Calculated properties

formula	symmetry	system	theory	remark	result
orthorhombic Ga2Al2As3Sb	Cmm2	S_{As} center (site 1 of 2), 1 of 12 replaced	HSE06	-	energy of substitution 0.5 eV
CaLaPd4Ga2	-	(11-20) film, about 9 Å thick	PBEsol	-	work function φ 3.7 eV
tetragonal Ba2S	P4/nmm	neutral Ba_{i} center, supercell of 24 atoms, under sulfur-rich conditions	LDA	doubtful: it includes the strain energy of another functional's geometry	formation enthalpy 3.5 eV
LaZnRhGe2	I-4m2	-	PET-OMat-S (machine-learned potential)	-	bulk modulus B 96 GPa
YSc2WHf3N8	C2/m	-	MACE-MPA-0 (machine-learned potential)	-	isotropic aggregate V_S 3.832 km/s; Θ_D (elastic) 546.7 K
GeAs2	Pbam	sheet, 2 layers	rVV10	-	VBM depth below vacuum 5.0 eV
rhombohedral SrThCl6	R-3	-	HSE06	-	calculated direct band gap 6.732 eV
Sc8Hf2Zr	P-1	(110) surface, 8.6 Å film	PBEsol	-	work function φ 3.2 eV